Relaxed structures from a DFT study of the aqueous oxidation of the Ge-Ge bond of Ge(GeH3)2(OH)-GeH3 (a cluster model of germanium) by H2O2 with HCl; 3 further explicit waters, its parts already together, one-step oxidation

They can include metastable forms and fragments. Learned potentials proposed many of the starting structures.

The reactants' complex (1 Cl, 4 Ge, 19 H and 6 O atoms, singlet), relaxed in B3LYP-D4 in a continuum of water:
30
pbc="F F F"
O 0.758 0.431 -0.414
Ge -0.445 0.294 -1.93
Ge 0.241 -1.841 -2.897
Ge -2.67 0.383 -0.921
Ge 0.189 2.295 -3.178
O 0.321 -2.593 1.123
O 1.438 -1.781 0.719
Cl 0.666 1.019 4.084
O 2.584 -1.21 3.017
O 0.029 2.2 1.282
O -1.221 -0.964 2.554
H 1.926 -1.587 1.581
H 1.777 -1.884 -2.984
H -0.27 -3.007 -2.035
H -0.363 -1.937 -4.31
H -2.906 -0.86 -0.043
H -2.785 1.65 -0.051
H -3.723 0.432 -2.044
H -0.033 3.538 -2.297
H 1.671 2.209 -3.586
H -0.691 2.392 -4.438
H -0.271 -1.95 1.616
H 0.982 -0.444 0.057
H 0.475 1.126 0.289
H 2.039 -0.473 3.389
H 3.477 -0.842 2.924
H 0.215 1.875 2.199
H -0.939 2.266 1.226
H -1.809 -0.412 2.014
H -0.662 -0.326 3.058

The products' complex (1 Cl, 4 Ge, 19 H and 6 O atoms, singlet), relaxed in B3LYP-D4 in a continuum of water:
30
pbc="F F F"
O -0.86 0.26 1.642
Ge 0.921 -0.144 1.525
Ge 2.05 1.763 2.557
Ge 1.298 -2.451 2.246
Ge 1.905 1.088 -1.41
O 1.22 -0.194 -0.292
O -3.132 0.497 -1.47
Cl -2.626 -2.064 0.42
O -1.692 2.306 0.052
O -1.32 -0.355 -3.253
O -0.287 -1.834 -1.471
H -1.429 -0.487 1.339
H 1.672 1.776 4.049
H 3.571 1.604 2.404
H 1.581 3.064 1.883
H 0.502 -2.721 3.536
H 0.841 -3.413 1.136
H 2.8 -2.649 2.516
H 0.78 2.089 -1.717
H 2.338 0.297 -2.65
H 3.074 1.738 -0.659
H 0.369 -1.184 -0.98
H -2.658 1.201 -0.962
H -3.1 -0.284 -0.876
H -0.92 2.574 -0.471
H -1.347 1.604 0.662
H -2.053 0.018 -2.684
H -1.76 -0.824 -3.98
H -0.685 -1.287 -2.26
H -1.054 -1.989 -0.834

The products' complex (1 Cl, 4 Ge, 19 H and 6 O atoms, singlet), relaxed in B3LYP-D4 in a continuum of water:
30
pbc="F F F"
O -1.183 -0.892 -0.756
Ge 0.694 -1.143 -1.065
Ge 1.13 -3.301 -0.007
Ge 0.901 -0.616 -3.449
Ge 1.758 1.881 -0.34
O 1.414 0.118 0.01
O -2.173 1.381 -1.43
Cl -3.261 1.942 1.426
O 0.593 -0.161 2.568
O -1.888 -0.883 1.679
O -0.445 2.447 2.867
H -1.556 0.003 -1.091
H 0.422 -4.395 -0.821
H 0.59 -3.253 1.431
H 2.65 -3.529 -0.008
H 0.144 -1.704 -4.226
H 2.392 -0.624 -3.819
H 0.282 0.767 -3.702
H 2.544 1.926 -1.66
H 0.411 2.61 -0.444
H 2.585 2.333 0.869
H 1.005 -0.118 1.666
H -1.448 2.001 -1.61
H -1.31 2.33 2.42
H 1.2 -0.669 3.125
H -2.377 -0.025 1.702
H -1.029 -0.695 2.131
H -1.471 -0.951 0.245
H -2.536 1.662 -0.551
H -0.038 1.556 2.838

An intermediate (1 Cl, 4 Ge, 19 H and 6 O atoms, singlet), relaxed in B3LYP-D4 in a continuum of water:
30
pbc="F F F"
O -0.258 0.434 2.119
Ge 0.482 -0.128 0.289
Ge -0.807 1.517 -0.991
Ge 2.789 0.554 0.734
Ge 0.047 -2.506 0.666
O 1.852 0.076 -2.732
O 1.327 -0.986 -1.916
Cl -3.115 -1.372 -0.899
O -0.909 -1.699 -3.086
O -2.814 -0.157 1.967
O 0.255 3.024 2.329
H -0.105 1.415 2.262
H 0.071 2.79 -1.046
H -1.118 1.071 -2.425
H -2.101 1.868 -0.238
H 3.054 1.97 0.187
H 3.77 -0.431 0.07
H 3.035 0.557 2.256
H -1.138 -2.686 1.626
H 1.318 -3.07 1.341
H -0.191 -3.269 -0.644
H 2.637 -0.34 -3.129
H -1.254 0.269 2.128
H 0.49 -1.269 -2.412
H -0.9 -2.644 -3.306
H -1.612 -1.606 -2.393
H -2.922 -0.526 1.053
H -3.384 0.627 1.988
H 0.4 3.336 1.421
H 1.101 3.179 2.78

An intermediate (1 Cl, 4 Ge, 19 H and 6 O atoms, singlet), relaxed in B3LYP-D4 in a continuum of water:
30
pbc="F F F"
O 2.18 0.127 -0.548
Ge 0.158 0.667 -0.471
Ge 0.357 1.56 1.795
Ge 0.312 2.331 -2.252
Ge -0.7 -1.512 -1.187
O -0.491 -1.655 3.892
O -0.736 -1.969 2.513
Cl 2.123 -2.149 1.436
O -2.174 1.273 -0.298
O -2.956 -0.477 1.6
O 2.751 -0.616 -3.027
H 2.3 -0.647 0.075
H 0.114 3.08 1.704
H 1.765 1.303 2.359
H -0.7 0.965 2.74
H -0.238 1.755 -3.571
H -0.519 3.569 -1.862
H 1.78 2.752 -2.459
H 0.405 -2.215 -1.999
H -1.135 -2.42 -0.028
H -1.91 -1.257 -2.108
H -0.524 -0.679 3.901
H 0.183 -1.997 2.116
H 2.449 -0.188 -1.463
H -2.298 2.179 0.025
H -2.538 0.678 0.413
H -3.561 -1.145 1.245
H -2.154 -0.98 1.868
H 3.63 -1.006 -3.162
H 2.127 -1.326 -3.25
